First-principles data

We ran B3LYP-D4/C-PCM on aq. HO2⁻ oxidation of GeH(OH)2-SiH3 (Ge-Si bond, cluster model for SiGe) (explicit solvation by 3 extra waters, 1 molar etchant, oxidation in more than one elementary step) (remark: this method missed its lab check; ωB97M-V's barriers for Ge and SiGe are far above those from measured etch rates) and found that its G(top) − G(bottom) at 25 °C for the two points that set the ωB97M-V barrier is 34.1 kJ/mol.
When the aqueous cleavage of the Ge-O bond of Ge(OGeH3)(OH)2-OGeH3 (a cluster model of GeO2) by OH⁻ (3 further explicit waters, etchant at 1 mol/L, associative path) is calculated with B3LYP-D4/C-PCM (remark: this method missed its lab check), the G(top) − G(bottom) at 25 °C for the two points that set the ωB97M-V barrier is 30.2 kJ/mol.
We ran B3LYP-D4/C-PCM on the aqueous cleavage of the Si-O bond of SiF-O at a corner of the cube Si8O12, whose other corners bear H (a cluster model of SiO2) by HF2⁻ (3 added explicit waters, c(etchant) = 1 mol/L, along the associative path) (remark: this method missed its lab check) and found that its G(top) − G(bottom) at 25 °C for the two points that set the ωB97M-V barrier is 62.3 kJ/mol.
When the aqueous cleavage of the Si-N bond of Si(NH2)3-NH2 (a cluster model of silicon nitride) by H3PO4 (6 further explicit waters, etchant at 1 mol/L, associative path) is calculated with B3LYP-D4/C-PCM (remark: this method missed its lab check; ωB97M-V's Si-N barriers are far below those from measured etch rates), the G(top) − G(bottom) at 25 °C for the two points that set the ωB97M-V barrier is 36.0 kJ/mol.
When the Si-O hydrolysis step in acidic wet etching of SiO2 (modeled by the Si(OH)2F-OSi(OH)3 cluster) with aqueous H3O⁺ (2 added explicit waters, c(etchant) = 1 mol/L, along the associative path) is calculated with B3LYP-D4/C-PCM (remark: this method missed its lab check; probably too high, as the hydronium must stay beside the bond), the G(top) − G(bottom) at 25 °C for the two points that set the ωB97M-V barrier is 89.8 kJ/mol.
When the wet-etch step in which aqueous HF2⁻ breaks the Ga-N bond of the GaN cluster model Ga(OH)F(H2O)-NHGa(OH)2(H2O) (explicit solvation by 3 further H2O, 1 mol dm⁻³ etchant, mechanism in which the metal first coordinates the new ligand) is calculated with B3LYP-D4/C-PCM (remark: this method missed its lab check; the metal has fewer neighbors than in many solids, so may react far more easily than its film; the metal may hold too few waters; ωB97M-V's barriers on metals are below measured ones; forms with a further bridge, which can be much lower, were left out), the G(top) − G(bottom) at 25 °C for the two points that set the ωB97M-V barrier is 61.7 kJ/mol.
We ran B3LYP-D4/C-PCM on water attack facilitated by NH3(aq) on the SiN_x model cluster SiH(OH)2-NHSiH3 with rupture of the Si–N bond (3 added explicit waters, c(etchant) = 1 mol/L, along the associative path) (remark: this method missed its lab check; ωB97M-V's Si-N barriers are far below those from measured etch rates) and found that its G(top) − G(bottom) at 25 °C for the two points that set the ωB97M-V barrier is 66.3 kJ/mol.
We ran B3LYP-D4/C-PCM on NH3-promoted aqueous hydrolysis of the Si-O bond at Si(OH)2-O in the SiO2 ring model Si(OH)2O(SiH2O)4 (3 added explicit waters, c(etchant) = 1 mol/L, along the associative path) (remark: this method missed its lab check) and found that its G(top) − G(bottom) at 25 °C for the two points that set the ωB97M-V barrier is 58.1 kJ/mol.